Q: What does r2SCAN meta-GGA give for Co8La3Mg (space group R3m)?
A: The mean Bader charge on lanthanum atoms is 1.07 e, the mean Bader charge on magnesium atoms is 1.52 e and the mean Bader charge on cobalt atoms is -0.59 e.

Q: What does r²SCAN shifted to the HSE06 gap give for ClCs8Ga11 (space group R-3c)?
A: The computed optical absorption onset relative to E_g is 0.10 eV, the threshold energy for direct absorption of 10 per micrometer is 1.73 eV, the coefficient of direct absorption for 589 nm light is 42 per μm and the ideal PCE at 0.5 μm absorber thickness (direct transitions only) is 30.1 %.

Task: estimate the r2SCAN meta-GGA result for AlAu4Cu2Sb (space group R-3m).
Answer: imaginary part of the interband dielectric function at 3 eV 10 and imaginary part of the interband dielectric function at 5 eV 5.3

Q: What does r²SCAN+rVV10 give for Fr2NaTlCl6 (space group Fm-3m)?
A: The average atomic basin volume of francium from Bader analysis is 41.5 Å^3, the average atomic basin volume of sodium from Bader analysis is 8.8 Å^3, the average atomic basin volume of thallium from Bader analysis is 17.1 Å^3 and the average atomic basin volume of chlorine from Bader analysis is 32.0 Å^3.